Calculated properties

Zr4NO (I41md) by DFT (LDA) (remark: doubtful: the average over energy may be far from the value at the Fermi level itself, and can even change the other way) => density of states N(E) averaged over approximately EF ± 0.4 eV 0.516 states/eV per atom
SnTiZrHfS8 (P2/m, monoclinic) by rev-vdW-DF2 => density of states N(E) averaged over approximately EF ± 0.4 eV 0.126 states/eV per atom
AgPtB (P-3m1), -1% uniaxial strain along [11-20] by HSE12s (remark: doubtful: the cells may differ in a second way, such as a distortion that only some of them made, so their differences needn't come from the stated change) => density of states N(E) averaged over approximately EF ± 0.4 eV 0.317 states/eV per atom
RuFeCa3S8 (R3m, rhombohedral) by DFT (LDA) => density of states N(E) averaged over approximately EF ± 0.4 eV 0.530 states/eV per atom, spin polarisation of the electronic states near the Fermi level 3.10 %, max. atomic spin moment ms 2.633 Bohr magnetons
Ru3NbO8 (C2/m, monoclinic) by DFT-PBEsol => density of states N(E) averaged over approximately EF ± 0.4 eV 0.710 states/eV per atom
platinous oxide (PtO) (P42/m, tetragonal) by SCAN => density of states N(E) averaged over approximately EF ± 0.4 eV 0.350 states/eV per atom
NbHfSe4 (P-3m1, trigonal) by DFT (LDA) => density of states N(E) averaged over approximately EF ± 0.4 eV 0.397 states/eV per atom
Al4Cu3CoTa4 (Amm2, orthorhombic), at 15 GPa by DFT (r2SCAN) => density of states N(E) averaged over approximately EF ± 0.4 eV 0.645 states/eV per atom
CrTiB4 (P6/mmm, hexagonal) by MS-PBEl => density of states N(E) averaged over approximately EF ± 0.4 eV 0.407 states/eV per atom
Al3Ru4Ti (P4/mmm, tetragonal) by DFT (r2SCAN) (remark: doubtful: the average over energy may be far from the value at the Fermi level itself, and can even change the other way) => density of states N(E) averaged over approximately EF ± 0.4 eV 0.692 states/eV per atom
Sn2Si4C5Ge (Pmm2, orthorhombic), at 10 GPa by hybrid DFT (HSE06) => density of states N(E) averaged over approximately EF ± 0.4 eV 0.067 states/eV per atom
VNiO4 (P2/c, monoclinic), -2.25% uniaxial strain along [010], other dimensions held by DFT-PBEsol => density of states N(E) averaged over approximately EF ± 0.4 eV 0.437 states/eV per atom, spin polarisation of the electronic states near the Fermi level 29.92 %, max. atomic spin moment ms 0.542 Bohr magnetons, energy difference ΔE with respect to the unstrained lattice 5.603 meV per atom, uniaxial stress σ (positive in tension) -8.334 GPa
CdMg3GeO6 (R3m, rhombohedral) by MS-B86bl => density of states N(E) averaged over approximately EF ± 0.4 eV 0.273 states/eV per atom
AsS (Cmc21) by rev-vdW-DF2 => density of states N(E) averaged over approximately EF ± 0.4 eV 0.430 states/eV per atom, ΔE relative to C2/c 210.0 meV per atom
tungsten triselenide (WSe3) (P-421m, tetragonal) by r2SCAN+rVV10 => density of states N(E) averaged over approximately EF ± 0.4 eV 0.581 states/eV per atom
NbTiSi4 (C2/m, monoclinic), +3% biaxial strain in the (001) plane by MGGAC => density of states N(E) averaged over approximately EF ± 0.4 eV 0.406 states/eV per atom